Calculated properties

We ran r2SCAN meta-GGA on PbCd2Sn2Te5 (Cm) and found that its formation enthalpy is -0.36 eV atom⁻¹.
When ScNi2Al (Fm-3m) is calculated with HSE06 hybrid DFT (remark: doubtful: it includes the strain energy of another functional's geometry), the formation enthalpy is -0.66 eV atom⁻¹.
We ran DFT (PBEsol) on Nb6WRh (I4/mmm) and found that its formation enthalpy is -0.13 eV atom⁻¹.
We ran HSE06 hybrid DFT on In3PSb2 (Cm) (remark: doubtful: it includes the strain energy of another functional's geometry) and found that its formation enthalpy is -0.22 eV atom⁻¹.
When Lu4Zr3O12 (P1) is calculated with r2SCAN+D3(BJ)-ATM, the formation enthalpy is -3.86 eV atom⁻¹.
We ran HSE06 hybrid DFT on Fe2Co5PtNi4 (P-1) (remark: doubtful: it includes the strain energy of another functional's geometry) and found that its formation enthalpy is -0.20 eV atom⁻¹.
When Sr5Ca3Ni4 (P1) is calculated with r2SCAN meta-GGA, the formation enthalpy is -0.02 eV atom⁻¹.
When ordered Ni2Ge0.5Si0.5 (Pmn2_1) is calculated with MACE-MPA-0 (machine-learned potential), the formation enthalpy is -0.43 eV atom⁻¹.
When Zr4Ir3PtGa2Al2 (Imm2) is calculated with SOGGA (remark: doubtful: it includes the strain energy of another functional's geometry), the formation enthalpy is -0.81 eV atom⁻¹.
We ran BLYP on BaPd3Ga4 (P4/mmm) and found that its formation enthalpy is -0.59 eV atom⁻¹.
When Zr3VO (Cmcm) is calculated with DFT (PBEsol), the formation enthalpy is -1.06 eV atom⁻¹.
When Cd2ZnS3 (Cc) is calculated with HSE06 hybrid DFT, the formation enthalpy is -0.80 eV atom⁻¹.